When PbTi2SnO6 [P4mm] (+1.5% biaxial strain in the (110) plane) is calculated with HSEsol, the calculated VBM–CBM gap is 1.99 eV.

When Cd3ZnS4 [P3m1, No. 156] ((0001) plane strained biaxially by +2.4%, remaining dimensions unchanged) is calculated with PET-OMAD-S (machine-learned potential), the E_strain is 10.86 meV per atom and the mean in-plane stress (negative in compression) is 2.953 GPa.

When CrMo3O12 [Pm, No. 6] is calculated with rVV10, the crystallographic density Dx is 4.358 g/cm³, the mean nearest-neighbour distance is 1.747 Å, the lattice parameter a is 3.992 Å, the b-axis length is 3.649 Å, the c is 13.91 Å and the cell angle beta (conventional cell) is 90.01 °.

We ran PET-OMat-S (machine-learned potential) on RuNiAl2 [P4/mmm, No. 123] ((001) plane strained biaxially by +3%) and found that its volume per atom is 13.4 Å3/atom.